Calculated properties

- rhombohedral CsPaSc₂As₂Te₂ (R3̄m, #166): r2SCAN (remark: the magnetic order is undecided) largest atomic moment 1.01 μB, magnetisation 0.07 T, size of the spin polarisation at Fermi level 40 %, lead of parallel spins over the best other order 1 meV per magnetic atom
- tetragonal Nb-Mo-Hg compound Nb₃Mo₃Hg (P4/nmm, #129): r2SCAN (remark: the magnetic order is undecided) largest atomic moment 0.19 μB, magnetisation 0.00 T, size of the spin polarisation at Fermi level 0.00 %, lead of parallel spins over the best other order -1 meV per magnetic atom
- triclinic zirconium iridium oxide (Zr₂₄IrO₄₇) (P1, #1): r2SCAN largest atomic moment 0.40 μB, magnetisation 0.01 T, lead of parallel spins over the best other order 186 meV per magnetic atom
- tetragonal tungsten cobalt silicide (W₄CoSi) (P4/nbm, #125): r2SCAN largest atomic moment 0.53 μB, magnetisation 0.00 T, size of the spin polarisation at Fermi level 0.00 %, lead of parallel spins over the best other order -4.5 meV per magnetic atom
- tetragonal Ti-Bi compound Ti₃Bi (I4/mmm, #139): PBEsol largest atomic moment 0.47 μB, magnetisation 0.13 T, size of the spin polarisation at Fermi level 26 %, lead of parallel spins over the best other order 12 meV per magnetic atom
- monoclinic rubidium titanium oxide (Rb₃Ti₈O₁₇) (Cm, #8): r2SCAN largest atomic moment 0.32 μB, magnetisation 0.03 T, lead of parallel spins over the best other order 13 meV per magnetic atom
- Mn7Ni2Al7 (Pmmm): r2SCAN (remark: the magnetic order is undecided) largest atomic moment 3.64 μB, magnetisation 0.65 T, size of the spin polarisation at Fermi level 37 %, lead of parallel spins over the best other order -44 meV per magnetic atom
- orthorhombic vanadium tungsten oxide (V₃WO₈) (Cmmm, #65): r2SCAN (remark: the magnetic order is undecided) largest atomic moment 1.34 μB, magnetisation 0.00 T, size of the spin polarisation at Fermi level 0.00 %, lead of parallel spins over the best other order -1 meV per magnetic atom
- monoclinic strontium ruthenium oxide (Sr₄Ru₄O₁₁) (Pm, #6): r2SCAN largest atomic moment 1.30 μB, magnetisation 0.39 T, size of the spin polarisation at Fermi level 95 %, lead of parallel spins over the best other order 16 meV per magnetic atom
- Mg2Ni2Ta2O9 (Pbcn): r2SCAN+U (remark: the magnetic order is undecided) largest atomic moment 1.68 μB, magnetisation 0.00 T, lead of parallel spins over the best other order -1 meV per magnetic atom
- Ca7Mn16BeAs16 (Pm): r2SCAN largest atomic moment 4.50 μB, magnetisation 0.00 T, lead of parallel spins over the best other order -319 meV per magnetic atom
- orthorhombic vanadium antimonide (VSb) (Cmcm, #63): r2SCAN largest atomic moment 2.21 μB, magnetisation 0.00 T, size of the spin polarisation at Fermi level 0.00 %, lead of parallel spins over the best other order -188 meV per magnetic atom